AuPdZr4 in P4/mmm, tetragonal, (1 1 0) slab, 9.3 Å film | HSE (remark: doubtful: it includes the strain energy of another functional's geometry) | surface energy γ: 1.86 J/m2
ZnHg3CdSe5 in Imm2, orthorhombic, (0 1 0) slab, 8.5 Å film | DFT-LDA (remark: doubtful: it includes the strain energy of another functional's geometry) | surface energy γ: 0.35 J/m2
CuTi6Te2 in P-62m, hexagonal, (10-10) slab, 18.3 Å film | r²SCAN | surface energy γ: 1.42 J/m2
cristobalite-type GeO2 in P41212, tetragonal, (1 0 0) slab, 10.0 Å film | HSE | surface energy γ: 0.54 J/m2
Al4Fe3Mn2 in P-3m1, trigonal, (10-10) slab, 7.1 Å film | r²SCAN (remark: doubtful: it includes the strain energy of another functional's geometry) | surface energy γ: 1.90 J/m2
Sr4SbTe2Cl in I4/mmm, (100) surface, 16.3 Å film | PBEsol+D3(BJ) (remark: doubtful: it includes the strain energy of another functional's geometry) | surface energy γ: 0.61 J/m2
NbCa2N3 in C2/c, monoclinic, (0 0 1) slab, 10.5 Å film | vdW-DF3-opt2 (remark: doubtful: it includes the strain energy of another functional's geometry) | surface energy γ: 1.54 J/m2
NbTa2SiC4 in P3m1, trigonal, (11-20) slab, 8.2 Å film | PET-MAD-S 1.6 (machine-learned potential) | surface energy γ: 2.18 J/m2
ZrMgO3 in R-3, rhombohedral, (10-11) slab, 8.8 Å film | r²SCAN | surface energy γ: 1.56 J/m2
Si2C in I41/amd, tetragonal, (1 1 0) slab, 4.6 Å film | BLYP (remark: doubtful: it includes the strain energy of another functional's geometry) | surface energy γ: 1.69 J/m2
TaNiAl2 in P4/mmm, (110) surface, 4.0 Å film | SevenNet-l3i5 (machine-learned potential) | surface energy γ: 1.70 J/m2
Ag2Ti in P6/mmm, hexagonal, (10-11) slab, 11.1 Å film | GGA-PBEsol | surface energy γ: 1.47 J/m2
Ti2Zr2C3 in C2/m, monoclinic, (0 0 1) slab, 15.8 Å film | GGA-PBEsol | surface energy γ: 2.18 J/m2
IrTa in P4/mmm, tetragonal, (1 1 0) slab, 6.0 Å film | DFT-LDA | surface energy γ: 3.70 J/m2
InPt2Sr2 in C2/c, monoclinic, (0 1 0) slab, 8.9 Å film | r²SCAN | surface energy γ: 1.00 J/m2
Ga2PSb in C2/m, monoclinic, (0 1 0) slab, 7.3 Å film | HISS (remark: doubtful: it includes the strain energy of another functional's geometry) | surface energy γ: 0.53 J/m2
wurtzite BP in P63mc, (10-10) surface, 8.3 Å film | DFT-LDA (remark: doubtful: it includes the strain energy of another functional's geometry) | surface energy γ: 1.76 J/m2
Ga2Si2O7 in P21/c, monoclinic, (0 1 0) slab, 4.7 Å film | GGA-PBEsol | surface energy γ: 1.00 J/m2
LuRbFr2F6 in Fm-3m, cubic, (1 1 0) slab, 6.8 Å film | vdW-DF2 (remark: doubtful: it includes the strain energy of another functional's geometry) | surface energy γ: 0.34 J/m2
ZnCoRhTa in F-43m, cubic, (1 1 0) slab, 8.5 Å film | r²SCAN (remark: doubtful: it includes the strain energy of another functional's geometry) | surface energy γ: 2.34 J/m2
CoMo2Ti3 in P4/mmm, tetragonal, (1 1 0) slab, 8.7 Å film | r²SCAN (remark: doubtful) | surface energy γ: 2.35 J/m2
BeZnGe2As4 in I-42m, (100) surface, 8.3 Å film | HSE (remark: doubtful: it includes the strain energy of another functional's geometry) | surface energy γ: 1.05 J/m2
Ni3Te2Se4 in C2/m, monoclinic, (1 1 0) slab, 10.8 Å film | r2SCAN+rVV10 (remark: doubtful: it includes the strain energy of another functional's geometry) | surface energy γ: 0.95 J/m2
ZrTa5Ru6 in P2/m, (001) surface, 13.6 Å film | HISS (remark: doubtful: it includes the strain energy of another functional's geometry) | surface energy γ: 2.53 J/m2